Calculated properties

[r²SCAN] hexagonal antiperovskite NaBa3N: r2SCAN-calculated λ × mean-squared phonon energy = 48 meV², logarithmic average phonon frequency ω_log in r2SCAN = 6.3 meV